Calculations on an O atom (bonded to 1 Ga and 2 Zn; 3.72 Å from the defect) at interstitial H (charge -1; as a hydroxyl; nearest metals Zn at 2.4 Å, Ga at 2.5 Å, Ga at 2.7 Å, Zn at 2.9 Å and Zn at 2.9 Å) in amorphous InGaZnO4 with r²SCAN (remark: such values missed their lab check; a learned potential made the glass; it may ionize in a larger cell; metals trap two of the electrons, and in HSE06 such forms are almost never as stable as charge +1) yield a ¹⁷O quadrupole coupling constant (C_Q) of 4.94 MHz and a quadrupole asymmetry parameter η of 0.38.
Calculations on an In atom (neighbours O at 2.02, 2.11, 2.19 and 2.19 Å; H at 1.91 Å; nearest metal In at 3.04 Å; 1.91 Å from the defect) at interstitial H (charge -1; as H on metal; nearest metals In at 1.9 Å, In at 1.9 Å, Ga at 2.7 Å, Zn at 3.0 Å and Zn at 3.0 Å) in amorphous In-Ga-Zn oxide (In:Ga:Zn = 3:1:1) with r²SCAN (remark: such values missed their lab check, which had only other elements; a learned potential made the glass; usually not the lowest form at this charge; includes a lasting rearrangement of the glass) yield a ¹¹⁵In NMR quadrupolar coupling parameter C_Q of -238 MHz and a quadrupole asymmetry parameter η of 0.72.
Calculations on the reaction O-H* + AlMe2(OiPr) → O-AlMe2* + iPrOH (first ligand exchange) on (101) face of α-cristobalite (SiO$_{2}$) bearing 4.9 single silanols (≡Si–OH) per square nanometre (in-plane supercell area of 1.63 nm²) with r2SCAN+rVV10 (remark: charges from the smooth valence density) yield a q$_{Bader}$(reacting Al) at the TS of 2.35 e.
With ωB97X-D3(BJ), we obtain for the formation of Ir(CO)$_{4}$ and CH$_{4}$ from IrH(CO)$_{4}$ and CH$_{3}$ via gas-phase abstraction an entropy of reaction at 298 K and 1 bar of -9.8 J/(mol K) and a ZPE contribution to the enthalpy of reaction of 17.0 kJ/mol.
With LAK on r2SCAN geometries, we obtain for an O atom (bonded to 3 In and 1 Ga; 3.62 Å from the defect) at interstitial H (charge -1; as a hydroxyl; nearest metals In at 2.6 Å, Zn at 2.7 Å, In at 2.7 Å, In at 2.7 Å and In at 2.8 Å) in amorphous InGaZnO_x (In/Ga/Zn molar ratio 2/1/2) (remark: such values missed their lab check; a learned potential made the glass; it may ionize in a larger cell; metals trap two of the electrons, and in HSE06 such forms are almost never as stable as charge +1; includes a lasting rearrangement of the glass) a ¹⁷O quadrupole coupling constant (C_Q) of 4.53 MHz.
Calculations on the gas-phase ion-pair formation e⁻ + TaCl5(NMe3) → TaCl5⁻ + NMe3⁺ + e⁻ with PBE0-D3(BJ)//ωB97X-D3(BJ) (remark: not checked against measurements) yield a thermodynamic threshold energy at 0 K of 6.08 eV.
Calculations on oxygen vacancy near the a-HfO$_{2}$/a-In$_{3}$GaZn$_{2}$O$_{8}$ interface (3.9 Å from interface 2 in a-In$_{3}$GaZn$_{2}$O$_{8}$, coordinated by 4 In) with HSE06 (remark: one site in one model; a metastable level; this method missed its lab check) yield a +1/0 trap level above the valence band edge of amorphous In$_{3}$GaZn$_{2}$O$_{8}$ of 1.24 eV, an energy from the +1/0 transition level up to the amorphous In$_{3}$GaZn$_{2}$O$_{8}$ CBM of 1.03 eV, a +1/0 trap level above the valence band edge of amorphous HfO$_{2}$ of 1.36 eV and an energy from the +1/0 transition level up to the amorphous HfO$_{2}$ CBM of 4.20 eV.
Calculations on the gas-phase dissociative ionization e⁻ + TiCl4(NMe3) → TiCl3(NMe3) + Cl⁺ + 2 e⁻ with ωB97M-V//ωB97X-D3(BJ) (remark: not checked against measurements) yield a thermodynamic threshold energy at 0 K of 15.76 eV.
With r²SCAN, we obtain for interstitial Cu at the perfect 60° dislocation in cubic elemental silicon (Si) in Fd$\bar{3}$m, No. 227 (Burgers vector 1/2⟨110⟩, line along ⟨110⟩, glide plane (111), core structure: glide set, with a 5/7 ring and its core atoms paired along the line, one defect per 15.4 Å of line) (remark: not checked against measurements) a +1/0 charge-state transition energy in the bulk crystal, away from the dislocation, referenced to the bulk valence band edge of 0.66 eV.
Calculations on gaseous IrCp(C2H4)2 (name: (cyclopentadienyl)bis(ethylene)iridium) with ωB97M-V//ωB97X-D3(BJ) (remark: not checked against measurements; the ion is at best metastable) yield an adiabatic EA of -0.58 eV and an anion vertical detachment energy of 0.49 eV.
Calculations on the gas-phase dissociative ionization e⁻ + RuH2Cl → RuHCl + H⁺ + 2 e⁻ with PBE0-D3(BJ)//ωB97X-D3(BJ) (remark: not checked against measurements; a species has a lower, rearranged form; a ground state's spin is unsure) yield a thermodynamic threshold energy at 0 K of 16.04 eV.
Calculations on the reaction NH3(g) → NH2* + H* (dissociative adsorption) at the two atoms of one dimer (bare Ge and bare Ge) on otherwise hydrogen-terminated Si(001) 2x1 surface (A = 2.36 nm² per surface cell) with r2SCAN+rVV10 (remark: not checked against measurements) yield an adsorption energy before reaction (negative if bound) of -1.16 eV and a product energy referenced to the separated reactants of -1.25 eV.
With LAK on r2SCAN geometries, we obtain for an In atom (neighbours O at 2.11, 2.16, 2.17, 2.18 and 2.21 Å; H at 2.00 Å; nearest metal Ga at 3.06 Å; 1.97 Å from the defect) at an O vacancy holding one H (charge 0; as H on metal; the missing O was bonded to 2 In and 1 Ga; nearest metals Ga at 1.9 Å, In at 2.0 Å, In at 2.3 Å, Ga at 3.3 Å and Zn at 3.4 Å) in amorphous InGaZnO_x (In/Ga/Zn molar ratio 3/2/1) (remark: a learned potential made the glass; it may ionize in a larger cell; this form is never the stable one in HSE06) a l = 0 component of the spin population in the atom's PAW augmentation sphere of 0.007 electrons, an α minus β p-electron population in the atom's PAW sphere of 0.012 electrons and a local d spin magnetization in the PAW sphere of 0.004 electrons.
With r2SCAN+rVV10, we obtain for t-phase ZrO$_{2}$ (P42/nmc) with 3.12% Ca (cation-site basis) and 1.56% compensating O vacancies (O-site basis) (in-plane cell vectors of the polar phase's (001) plane scaled by 0% biaxial strain, own orientation of lowest energy, one special quasi-random Zr$_{31}$CaO$_{63}$ cell) (remark: not checked against measurements) a one third of the trace of the optical dielectric tensor of 5.01.
With DD-r2SCAN, we obtain for a missing O atom ($\mathrm{v_{O}}$) in bixbyite diindium trioxide in Ia$\bar{3}$, No. 206 (ground-state configuration in each charge state) (remark: the supercell may bias an open shell's anisotropy; not checked against measurements) a min. slope of formation energy vs. (001) biaxial tensile strain across orientational variants of the defect, q = +1, E$_{F}$ = VBM of -23 meV/%, a maximum dE_f/dε over defect orientations for biaxial tensile strain in the (001) plane, q = +1, E$_{F}$ at the VBM of -17 meV/%, a lowest slope of formation energy vs. tensile strain among defect orientations, uniaxial stress along [110], charge +1, Fermi level at the valence band maximum of -27 meV/% and a max. dE_f/dε over orientations (uniaxial stress ∥ [110], tensile ε > 0, q = +1, E$_{F}$ = E$_{VBM}$) of 10 meV/%.
With r2SCAN-D4//ωB97X-D3(BJ), we obtain for the gas-phase dissociative ionization e⁻ + MeOCH2CH2OMe → CH3OCH2CH2⁺ (rearranged) + OCH3 + 2 e⁻ (parent molecule: 1,2-dimethoxyethane) a thermodynamic threshold energy at 0 K of 9.25 eV.
With HSE06, we obtain for interstitial Ni in ZrO2 in Pca21 (with the pure elements as reservoirs) (remark: a lower state may be missing; a hybrid suits this metal reservoir poorly; not checked against measurements) a formation energy in the 0 charge state with the Fermi level at the valence band maximum of 3.56 eV and a formation energy in the -2 charge state with the Fermi level at the valence band maximum of 13.01 eV.
Calculations on the reaction O-ZnEt* + H2O → O-Zn(OH)* + C2H6 (co-reactant's ligand exchange; following O-H* + ZnEt2 → O-ZnEt* + C2H6; the grafted Zn is bonded to one O and two OH of the surface) on hydroxylated β-Ga$_{2}$O$_{3}$(010) with a terminal-OH coverage of 5.8 per nm² and a bridging-OH coverage of 5.8 per nm² (A = 1.37 nm² per surface cell) with transition-state theory on RPBE//r2SCAN+rVV10 (remark: r2SCAN+rVV10 missed its lab check on barriers; the barrier may be largely the molecule's release from another site) yield a log10 of the reaction rate per free site in s⁻¹ from the gas at 1 Torr and 100 °C of -5.5, a log10 of the reaction rate per free site in s⁻¹ from the gas at 1 Torr and 200 °C of -4.1, a log10 of the reaction rate per free site in s⁻¹ from the gas at 1 Torr and 300 °C of -3.1 and a log10 of the reaction rate per free site in s⁻¹ from the gas at 1 Torr and 400 °C of -2.4.
With HSE06, we obtain for a Sr-for-Ga substitution ($\mathrm{Sr_{Ga}}$) in zinc-blende gallium monoarsenide in F$\bar{4}$3m, No. 216 (remark: not checked against measurements) a FWHM at 300 K of the luminescence from electron capture by a centre of charge 0 of 0.36 eV.
With r2SCAN-D4//ωB97X-D3(BJ), we obtain for cleavage of the Ru(CO)$_{2}$–C$_{2}$H$_{4}$ bond in gas-phase Ru(C$_{2}$H$_{4}$)(CO)$_{2}$ (remark: not checked against measurements) a bond dissociation energy D_0 of 1.74 eV.
Calculations on gaseous RuBr2(CO)2 (name: dibromodicarbonylruthenium) with ωB97M-V//ωB97X-D3(BJ) (remark: not checked against measurements) yield a vertical ionization energy of 9.29 eV, a VEA of 2.19 eV, an adiabatic EA of 3.25 eV and an anion vertical detachment energy of 4.49 eV.
Calculations on the gas-phase reaction La(guan)3 → La(guan)2 + guan (guan: N,N'-diisopropyl-2-dimethylamidoguanidinato) with ωB97M-V//PBE0-D3(BJ) (remark: not checked against measurements; the functionals disagree widely) yield a DH_298 (bond dissociation enthalpy) of 493.5 kJ/mol, a G(products) − G(reactants) at 298 K and 1 bar of 422 kJ/mol, a G(products) − G(reactants) at 500 K and 1 bar of 370 kJ/mol and a G(products) − G(reactants) at 700 K and 1 bar of 318 kJ/mol.
Calculations on gaseous BEt2 (name: diethylboron) with binary-encounter-Bethe (BEB) theory on Hartree-Fock orbitals with an ωB97M-V threshold (remark: not checked against measurements) yield a peak value of the total electron ionisation cross-section Q$_{ion}$ of 13.4 Å² and an electron energy E$_{max}$ at peak ionization cross section of 72 eV.
With ωB97M-V/C-PCM//B3LYP-D4, we obtain for the Si-N hydrolysis step in acidic wet etching of SiCN (modeled by the Si(NH$_{2}$)$_{3}$-N(CH$_{3}$)SiH$_{3}$ cluster) with aqueous H$_{3}$O⁺ (3 additional explicit water molecules, 1 M etchant, associative mechanism) (remark: this method missed its lab check; in ωB97M-V/SMD it lies below a neighboring minimum, so is no barrier from that side) a relative Gibbs energy of TS5 (H transfer, 25 °C, separated reactants = 0) of -55.8 kJ/mol.